First-principles data

| Crystal | Space group | Case | Functional | Remark | Result |
|---|---|---|---|---|---|
| PbFCl-type NdOCl(001) with a cubic Co2MnSi(110) overlayer | - | - | r2SCAN+rVV10 | - | shortest distance across 2.72 Å; interface dipole 0.623 eV |
| Fm-3m KCl(100) on F-43m CdSe(110), fit 2 | - | - | r2SCAN+rVV10 with HSE06 band edges | - | valence offset (film less substrate) -1.81 eV; conduction offset (film less substrate) 3.39 eV |
| In0.1875Ga0.8125As0.625Sb0.375/In0.0625Al0.5625Ga0.375As0.375Sb0.625 heterojunction, pseudomorphic on InP(001) | - | - | HSE06+SOC | - | electron barrier from the first layer into the second 0.729 eV; hole barrier from the first layer into the second 0.0619 eV; calculated first layer's gap 0.552 eV; calculated second layer's gap 1.34 eV |
| orthorhombic YCuS2(100) with a trigonal La2O2S(01-11) overlayer | - | - | r2SCAN+rVV10 | - | work of separation 0.832 J/m²; shortest distance across 2.16 Å; interface dipole -1.82 eV |
| δ-NbN(100) with a tetragonal WB(001) overlayer | - | - | r2SCAN+rVV10 | - | work of separation 3.98 J/m²; shortest distance across 2.44 Å; contact potential 1.37 eV |
| ZrCo2Si2 | I4/mmm, No. 139 | partner: Cu(111) | r2SCAN+rVV10 | - | work of adhesion to Cu(111) by r2SCAN+rVV10 3.16 J/m²; wetting ratio with Cu(111) by r2SCAN+rVV10 0.85 |
| ZrSiSe/1L-InSe | - | - | r2SCAN+rVV10 with HSE06 band edges | this method failed a lab check: a barrier's change between two contacts, against spectra | electron barrier 0.812 eV; hole barrier 1.60 eV |
| mullite-type Bi2Al4O9(100) with an orthorhombic SrZrO3(001) overlayer | - | - | r2SCAN+rVV10 | - | work of separation 1.05 J/m²; shortest distance across 1.86 Å; interface dipole 1.19 eV |
| orthorhombic IrSi(101) with a tetragonal BaNb4O6(100) overlayer | - | - | r2SCAN+rVV10 | - | work of separation 2.74 J/m²; shortest distance across 1.74 Å; contact potential -1.76 eV |
| cubic BaSnO3(100) with a cubic CaSe(100) overlayer | - | - | r2SCAN+rVV10 | - | work of separation 1.83 J/m²; shortest distance across 2.59 Å; interface dipole 0.525 eV |
| hexagonal BN(0001) deposited on tetragonal CuInS2(110), fit 2 | - | - | r2SCAN+rVV10 with HSE06 band edges | - | valence offset (film less substrate) -1.44 eV; conduction offset (film less substrate) 2.89 eV |
| P63/mmc SrCuAs(10-10) on P4/nmm NaMgAs(001) | - | - | r2SCAN+rVV10 with HSE06 band edges | - | valence offset (film less substrate) 0.937 eV; conduction offset (film less substrate) -0.294 eV |
| V6C2N | P-31m | - | r2SCAN+rVV10 | - | calculated band gap 0.00 eV |
| monoclinic ScTaO4(010) with a rhombohedral SrZrN2(10-14) overlayer | - | - | r2SCAN+rVV10 | - | work of separation 1.40 J/m²; shortest distance across 2.16 Å; interface dipole -1.87 eV |
| hexagonal AlN(10-10) with a hexagonal LaZn5(11-21) overlayer | - | - | r2SCAN+rVV10 | this method failed a lab check: work of separation | work of separation 2.11 J/m² |
| P42/mnm SnO2(100) on Pnma Bi2S3(100) | - | - | r2SCAN+rVV10 | - | work of separation 0.412 J/m²; shortest distance across 2.47 Å; interface dipole 1.22 eV |